First-principles data

formula  space group  method  formation energy [eV/atom]
ZrGe2  I4/mmm  RPA@r²SCAN  -0.3